Calculated properties

Calculations on Sr<sub>3</sub>Sc<sub>4</sub>O<sub>9</sub> (space group R3, no. 146) (compare: mixture) with BEEF-vdW yield a DFT formation energy E<sub>form</sub> (BEEF-vdW) of -3.308 eV atom⁻¹, a Bayesian error estimate for the energy of formation (BEEF-vdW) of 0.336 eV atom⁻¹, an uncertainty in the energy above the competing-phase mixture of 12 meV atom⁻¹ and a proportion of ensemble members predicting it to be more stable than the competing-phase mixture of 4 %. Calculations on Zr<sub>3</sub>Ti<sub>6</sub>SbO<sub>20</sub> (space group P2, no. 3) (compare: mixture) with BEEF-vdW yield a DFT formation energy E<sub>form</sub> (BEEF-vdW) of -2.961 eV atom⁻¹, a Bayesian error estimate for the energy of formation (BEEF-vdW) of 0.277 eV atom⁻¹, an uncertainty in the energy above the competing-phase mixture of 19 meV atom⁻¹ and a proportion of ensemble members predicting it to be more stable than the competing-phase mixture of 7 %.